1. TiO2(B) (space group C2/m), (100) surface, 17.5 Å film: PBEsol (remark: doubtful: a label or description may not fit the structure that was computed) calculated band gap 1.70 eV; vs measured: TiO2 (TiO2 (B), C2/m): band gap = 3.0 eV (n-type)
2. monoclinic Fe₃CoNi₄ (space group #6): PBE calculated band gap 0.00 eV
3. monoclinic Mo₃SeS₅ (space group #8), two-dimensional (2D) nanosheet, 2L: HSE06@PBE calculated band gap 1.68 eV
4. cadmium fluoride, (111) thin film, ca. 10 Å thick, outermost fluorine exchanged for bromine: HSE06@PBE calculated band gap 3.12 eV